Calculated properties

At the transition-state theory on HSE06-D3(BJ)//r2SCAN+rVV10 level, the reaction SiHCl* → SiCl* + H* (decomposition of an adsorbed fragment; the group's H moves to a surface Ge atom that is bonded to its site) bridging neighbouring atoms of two dimers in one row (Ge and Ge) on Ge monolayer on Si(001)-(2×1), bare except at the reaction site (2.36 nm² cell) (remark: r2SCAN+rVV10 missed its lab check on barriers; a state with two lone dangling bonds may have a lower, spin-polarized form) shows a base-10 logarithm of the rate constant (s⁻¹) at 400 °C, with the start of the path as the reference state of 6.0, a base-10 logarithm of the rate constant (s⁻¹) at 600 °C, with the start of the path as the reference state of 7.7, a base-10 logarithm of the rate constant (s⁻¹) at 800 °C, with the start of the path as the reference state of 8.8 and a base-10 logarithm of the rate constant (s⁻¹) at 1000 °C, with the start of the path as the reference state of 9.6.